Compound; Space group; lab value; Method; Formation energy [eV/atom]
Fe(VO)2(PO4)2; No. 14; -; r2SCAN+U; -2.4
aluminum diboride (AlB2); No. 191; formation enthalpy -16 kcal/mol (298 K); r2SCAN meta-GGA; 0.0
Cs2InTiI6; No. 12; -; r2SCAN+U+rVV10; -1.2
CsCu2SnCl8; No. 2; -; r2SCAN+rVV10; -1.2
HfNbRu2; No. 225; -; r2SCAN meta-GGA; -0.5
CaCuAl2; No. 63; -; r2SCAN meta-GGA; -0.4
alumina (Al2O3); No. 15; Al2O3 (phase not stated): formation enthalpy -400 kcal/mol (approximate value); r2SCAN meta-GGA; -3.3
K2Fe2O(C2O4)2Cl2·4H2O; No. 43; -; r2SCAN+U+rVV10; -1.4
Y2Ni2SiC; No. 71; -; r2SCAN meta-GGA; -0.6
Ba7Ge(BO3)6; No. 148; -; r2SCAN meta-GGA; -2.9
Nb2Mn5AlB2; P4/mbm; -; r2SCAN meta-GGA; -0.3
Zr2WB6; No. 191; -; r2SCAN meta-GGA; -0.7
C2H10ClN2O2P; No. 4; -; r2SCAN+rVV10; -0.7
Fe2GaO2(BO3); Pbam; -; r2SCAN+U; -2.0
ZnMnO3; No. 12; -; r2SCAN+U; -1.7
YNiGa3Al; No. 63; -; r2SCAN meta-GGA; -0.6
Nb2MoCr; Imma; -; r2SCAN meta-GGA; 0.0
tin selenide (SnSe); No. 194; SnSe (Pnma): formation enthalpy -86.4 kJ/mol, or -0.448 eV/atom; r2SCAN+rVV10; -0.4
Ba3Ir4Ga4; I-43m; -; r2SCAN meta-GGA; -0.5
Ti3Zn3C; No. 227; -; r2SCAN meta-GGA; -0.5
Mg2HfFe9; No. 166; -; r2SCAN meta-GGA; 0.1
Lu6Zn23; Fm-3m; -; r2SCAN meta-GGA; -0.3
Li4CrVO6; C2; -; r2SCAN+U; -2.4
Co3GaAl2; No. 123; -; r2SCAN meta-GGA; -0.4